Calculated properties

anatase TiO2, substitutional Sn on the Ti site, lowest-energy configuration for each charge state by r2SCAN meta-GGA (remark: the supercell may bias an open shell's anisotropy; not checked against measurements) => dΔE_f/dε for (001) in-plane biaxial strain (positive in tension), q = +1, εF = 0 at the VBM -61 meV/%, strain derivative of the defect formation energy for uniaxial stress along [100] (tensile strain positive), charge state +1, EF at the VBM, minimum over defect orientations -51 meV/%, formation energy change per unit tensile strain under [100] uniaxial stress, highest value over orientations, q = +1, EF at the valence band maximum 2 meV/%
In-Ga-Zn oxide (amorphous, 3:1:2 metal atomic ratio), Zn atom (bonded to 4 O at 1.91 to 2.21 Å), quenched structure 1, no defects by r2SCAN with semicore states (remark: such values missed their lab check; a learned potential made the glass) => C_Q(⁶⁷Zn) -18.6 MHz
ZnF2 (110) surface, ligand transfer F* + Si(CH3)4 → CH3* + SiF(CH3)3, which hands CH3 to a top Zn atom (originally bonded to 5 F), in-plane supercell area: 1.65 nm2 by transition-state theory on r2SCAN+rVV10 (remark: this method missed its lab check on barriers) => lg(k/s⁻¹) at 150 °C, reactant already adsorbed -8.1, lg(k/s⁻¹) at 250 °C, reactant already adsorbed -4.0, lg(k/s⁻¹) at 350 °C, reactant already adsorbed -1.3
fragmentation pathway [TaF4(NCO)]⁺ → TaF3(NCO) + [F]⁺ (gas phase) by ωB97M-V//ωB97X-D3(BJ) (remark: not checked against measurements) => reaction energy for dissociation at 0 K 12.47 eV
3C-SiC (F-43m), carbon–silicon divacancy, 3C polytype, charge -1, spin 1/2, about Cs symmetry, nucleus: Si with 4 C at 1.83 to 1.91 Å, 1.83 Å from the atom with the most spin by HSE06 hybrid DFT (remark: the isotropic part lacks core polarization) => ²⁹Si principal hyperfine coupling constant (smallest in magnitude) 28.9 MHz, ²⁹Si A-tensor principal component of second-largest magnitude 29.0 MHz, ²⁹Si principal hyperfine coupling constant of largest magnitude 30.9 MHz
unpassivated germanium (100) in the p(2×2) tilted-dimer structure, C atom (bonded to O and 2 C, and to Ge of the surface) of intact adsorbed acetylacetone (enol), coverage 0.78 × 10¹⁴ cm⁻² by r2SCAN+rVV10 => d(C–O) 1.43 angstrom, shortest C–C bond length 1.49 angstrom, largest bonded C–C distance 1.51 angstrom, d(C–Ge_surf) 2.05 angstrom, height relative to the topmost heavy atom of the surface before adsorption 1.6 angstrom
an O vacancy in amorphous Ga-Zn oxide (Ga:Zn = 2:1), 168-atom sample no. 3, Fermi level at the conduction band minimum, against ½O2 by HSE06 hybrid DFT (remark: a learned potential made the glass; not checked against measurements) => lowest defect formation energy over all sites, charge state +2 3.12 eV, lowest defect formation energy over all sites, charge state 0 2.97 eV
β-Si3N4 (P63/m), Mn on Si's site, charge -2, spin 5/2, about Cs symmetry, nucleus: Si with 4 N at 1.65 to 1.76 Å, 3.04 Å from the atom with the most spin, mean of 2 alike by r2SCAN on HSE06 geometries (remark: the isotropic part lacks core polarization) => isotropic hyperfine constant a(²⁹Si) -5.34 MHz, anisotropic ²⁹Si hyperfine constant b (A∥ = a + 2b) -0.52 MHz
MoS2/WS2/MoS2 trilayer with AbA BaB AbA stacking, atomic planes listed from the bottom, A/B/C for anions, layers strained to share one in-plane unit cell by r2SCAN+rVV10 (remark: not checked against measurements) => transferred electron density Δn from layer 1 (lower) to layer 2 (upper) -1.00 ×10¹² cm⁻², transferred electron density Δn from layer 2 (lower) to layer 3 (upper) 1.00 ×10¹² cm⁻²
ion-pair production in the gas phase (e + SiCl3(O2CH) → SiCl3⁺ + O2CH⁻ + e) by PBE0-D3(BJ)//ωB97X-D3(BJ) (remark: not checked against measurements) => 0 K thermochemical limit for the reaction 9.34 eV
reactant complex for the gas-phase reaction of Si(OCH3)3(CH2CH2CH3) with Si(OH)(NH2)3 to give Si(NH2)3(OSi(OCH3)2(CH2CH2CH3)) and CH3OH, singlet; second reactant: a molecular model of a silanol on nitride; surface modeled: silicon nitride by PBE0-D3(BJ)//ωB97X-D3(BJ) (remark: not checked against measurements) => ΔH_298 with respect to the isolated reactants -35.9 kJ mol⁻¹
In-Ga-Zn oxide (amorphous, 5:1:3 metal atomic ratio), O atom (bonded to 2 In and 2 Zn; 3.40 Å from the defect) at interstitial H (charge +1; as a hydroxyl; nearest metals Zn at 2.2 Å, Ga at 2.5 Å, In at 2.7 Å, In at 2.7 Å and In at 2.7 Å) by LAK on r2SCAN geometries (remark: such values missed their lab check; a learned potential made the glass; the structure isn't a minimum in HSE06; the sign means little, as η is near 1) => ¹⁷O C_Q 2.00 MHz
the aqueous cleavage of the Y-O bond of YCl2(H2O)-OY(OH)2(H2O) (a cluster model of Y2O3) by HF with H3O⁺, 3 further explicit waters, etchant at 1 mol/L, its parts already together, a path on which the metal first binds the new group by PBE0-D3(BJ)/SMD//B3LYP-D4 (remark: this method missed its lab check; the change with temperature is unreliable; the metal has fewer neighbors than in many solids, so may react far more easily than its film; the metal may hold too few waters; ωB97M-V's barriers on metals are below measured ones; forms with a further bridge, which can be much lower, were left out) => log10(k_Eyring/s⁻¹) per bond at 80 °C with 1 mol/L pre-associated etchant 5.4
gaseous InH2(NHtBu), name: (tert-butylamido)dihydridoindium by ωB97M-V//ωB97X-D3(BJ) (remark: not checked against measurements) => ionization energy without geometry relaxation 8.21 eV, adiabatic ionisation energy 7.65 eV, adiabatic electron affinity (AEA) 0.39 eV, vertical photodetachment energy of the anion 1.16 eV
ordered Sc0.125Al0.875N (Cm), substitutional Fe on the Sc site, ordered alloy by DD-RSH-CAM (remark: this method missed its lab check on levels) => no-phonon line energy for hole trapping by the defect in charge state -1 4.39 eV, Franck-Condon shift dFC for capture of a hole by a center of charge -1 0.79 eV, average phonon energy ⟨ħω⟩ for hole trapping at a defect of charge -1 88 meV, Huang–Rhys factor (lower bound) for hole capture in the -1 charge state 9.1, classical hole capture barrier (q = -1) 4.08 eV, vertical emission energy for radiative hole capture by the -1 state 3.60 eV
H atom transfer from adsorbed CHNH to the Si-terminated (112) surface of tetragonal WSi2, leaving CNH* by harmonic transition-state theory on r2SCAN+rVV10//rev-vdW-DF2 (remark: the same calculation in rev-vdW-DF2 missed its lab check on barriers; the surface itself rearranges; the barrier may be too low, as DFT didn't follow the whole path) => log10(k1/s⁻¹), forward step, T = 200 °C 1.5, log10(k1/s⁻¹), forward step, T = 300 °C 3.5, log10(k1/s⁻¹), forward step, T = 400 °C 4.9, common logarithm of the rate constant of the back reaction in s⁻¹ per site, at 300 °C and unit coverages 2.2
bare NiAl(110), Ta atom (bonded to 5 Cl, and to Ni of the surface) of intact adsorbed TaCl5, coverage 1.08 per nm² by RPBE ΔSCF on r2SCAN+rVV10 geometries (remark: not checked against measurements; less sure for a transition metal in a compound) => work-function-corrected Ta 4f7/2 binding energy shift vs. Ta with 5 bonded Cl neighbours in TaCl5 vapour (Φ of the adsorbate-free surface added) -4.33 eV
hydrogenated amorphous silicon nitride (SiN:H) with 20% H (modelled as Si44N62H26), reaction Si-N + HF → Si-F + H-N of one molecule with one Si-N bond, at one 1.76 Å bond picked as typical, with the attacked Si bonded to 4 N, and the leaving N to 3 Si at angles of 120° and 122° to the bond by transition-state theory on r2SCAN+rVV10 (remark: not checked against measurements; the glass is a bond-switching model; may be several orders of magnitude too high; the highest of 2 saddles; rough, as the saddle's unstable mode wasn't resolved; the attacked bond doesn't fully break; a higher saddle may lie on the way; no tunnelling or back reaction) => log₁₀ k (k in s⁻¹, from the reactant complex, 25 °C) -4.5, lg r at 25 °C (reaction frequency r per bond in s⁻¹, gas uptake equilibrated at 1 bar) -5.6
In-Ga-Zn oxide (amorphous, 1:1:2 metal atomic ratio), Zn atom (bonded to 5 O at 1.94 to 2.17 Å), quenched structure 1, no defects by HSE06 on r2SCAN geometries (remark: such values missed their lab check; a learned potential made the glass; the sign means little, as η is near 1) => C_Q(⁶⁷Zn) -24.3 MHz
bare W(110) surface relative to amorphous HfO2 with 6.7 OH nm⁻², initial uptake of tetrakis(dimethylamido)hafnium after the inhibitor trimethoxy(phenyl)silane (100 Pa; a layer with a one-molecule gap in each cell wherever it stays), at 10 Pa precursor by transition-state theory on rev-vdW-DF2//r2SCAN+rVV10 (no better than guessing on published processes) (remark: this method missed its lab check on sticking probabilities; first steps on ideal surfaces, not a film's selectivity; one patch of a glass that a learned potential made; the limits are for a further step that takes 1 s or no time; this approach missed its lab check on selectivity; uptake on HfO2 is rough; uptake on W(110) may be too high) => log10 uptake-rate ratio, W(110) over HfO2, at 150 °C (lower bound) 9.9, maximum log10 ratio of uptake rates, W(110) over HfO2, at 150 °C (upper bound) 11.4
diamond cubic Si (Fd-3m), complex of substitutional B and substitutional Pt, charge 0, spin 1/2, about C3v symmetry, nucleus: Si with 4 Si at 2.35 to 2.38 Å, 7.83 Å from the atom with the most spin, mean of 3 alike by HSE06 hybrid DFT (remark: the isotropic part lacks core polarization) => ²⁹Si principal hyperfine coupling constant (smallest in magnitude) -3.41 MHz, ²⁹Si A-tensor principal component of second-largest magnitude -3.61 MHz, ²⁹Si principal hyperfine coupling constant of largest magnitude -7.36 MHz
clean InP(110), reaction Al(CH3)3(g) → Al(CH3)2* + CH3* (dissociative adsorption; Al(CH3)2 goes to the P atom and CH3 to the In atom) at two bonded surface atoms (bare In and bare P), 1.47 nm² cell by HSE06-D3(BJ)//r2SCAN+rVV10 (remark: not checked against measurements) => adsorption energy E_ads of the reactant (negative = exothermic) -1.57 eV, reaction energy relative to the separated reactants -1.51 eV
monoclinic-phase (001) HfO2 on top of a-SiO2, O atom (bonded to 1 Si at 1.61 Å and 1 Hf at 1.98 Å with an angle of 124°; 3.6 Å from the defect's centre; 0.1 Å into the amorphous SiO2 from the interface) at an O vacancy (charge -2; 1.8 Å into the monoclinic HfO2 from the interface) in a stack by PBEsol ΔSCF on HSE06 geometries (remark: atoms' shifts narrowly missed their lab check; one small model of the interface) => O 1s binding energy shift with respect to the same atom without the defect -1.32 eV, O 1s core-level shift in the initial-state approximation, with respect to the same atom in the absence of the defect -1.36 eV, final-state component of the O 1s CLS vs. the same atom in the defect-free cell 0.04 eV
cubic Y2O3 (Ia-3), vacancy of O next to a vacancy of O, charge -1, spin 1/2, about C2 symmetry, nucleus: Y with 4 O at 2.31 to 2.34 Å, with the most spin by DD-PBE0 on HSE06 geometries (remark: hardly checked against measurements for such a metal; the orbital term is left out, and may be large; the isotropic part lacks core polarization) => A_iso(⁸⁹Y) -21.0 MHz, anisotropic ⁸⁹Y hyperfine parameter b (A∥ = a + 2b) -4.30 MHz